First-principles data

r²SCAN+rVV10 predicts that orthorhombic Fe3Te2Se (Cmm2, #35) has a formation energy per atom of -0.20 eV atom⁻¹.

DFT-r2SCAN predicts that monoclinic Na2LiNpS4 (P2/m, #10) has a m_h* (∥ b) of 2.3 m0.

DFT-r2SCAN predicts that La6NiGe2S14 (P3) has a density-of-states mass of conduction electrons of 4.8 m0, a N_c at room temperature of 2.7e+20 cm^-3, a ΔE to next CB (same spin) of 0.00 eV, an absolute energy difference between the majority- and minority-spin conduction band edges of 0.53 eV, an effective mass of a hole (m*_h) of 3.7 m0 and a hole DOS mass m_dh of 3.7 m0.

DFT-r2SCAN gives tetragonal BaSr14Ca (P4/mmm, #123) a G of 4.8 GPa, an elastic modulus of 12.5 GPa, a transverse contraction ratio of 0.30, a mass density of 2.63 g/cm3, a bulk modulus −V(∂P/∂V) of 10.5 GPa and a universal elastic anisotropy (A_U) of 9.5.

DFT-r2SCAN gives monoclinic Rb3Cu8S6 (C2/m, #12) an average interband dielectric loss factor ε″ over the 800–2500 nm band of 1.4.

DFT-r2SCAN gives monoclinic Nb2GaAl (P21/m, #11) a calculated bandgap of 0.00 eV.

DFT-r2SCAN predicts that hexagonal Ce7Ni3 (P63mc, #186) has an imaginary dielectric function ε_2 (interband only) at 3 eV of 17 and an imaginary dielectric function ε_2 (interband only) at 5 eV of 5.7.

DFT-r2SCAN predicts that cubic Pu3SnH (Pm-3m, #221) has an imaginary dielectric function ε_2 (interband only) at 0.5 eV of 21, an imaginary dielectric function ε_2 (interband only) at 0.75 eV of 16, an imaginary dielectric function ε_2 (interband only) at 1 eV of 25, an imaginary dielectric function ε_2 (interband only) at 1.25 eV of 27, an imaginary dielectric function ε_2 (interband only) at 1.5 eV of 23 and an imaginary dielectric function ε_2 (interband only) at 2 eV of 23.

DFT-r2SCAN predicts that monoclinic Sc6SiP2Te3 (C2/m, #12) (remark: metallic, and in good metals electrons carry most of the heat) has a bulk/shear modulus ratio of 1.49, a longitudinal elastic wave velocity (v_l) of 5.73 km/s, a transverse elastic wave velocity v_t of 3.41 km/s, an average speed of sound of 3.78 km/s, a Debye temp. of 399 K and a κ_ph,min of 0.88 W m⁻¹ K⁻¹.

DFT-r2SCAN predicts that YFe4P12 (Im-3) has a 4d-projected local density of states at the Fermi level per eV per yttrium atom of 0.066, a 3d-projected local density of states at the Fermi level per eV per iron atom of 0.72 and a 3p-projected local density of states at the Fermi level per eV per phosphorus atom of 0.23.

r²SCAN+rVV10 predicts that monoclinic Ge2TeS2 (Cc, #9) has a hole band mass in a direction inclined at 16° to [100] of 0.63 m0, a m_h* (∥ b) of 1.3 m0 and a hole effective mass at 16° from the normal to the ab plane of 5.1 m0.

DFT-r2SCAN gives tetragonal PuHF (P4/nmm, #129) a minimum Pu–H interatomic distance of 2.34 Å and a minimum Pu–F interatomic distance of 2.52 Å.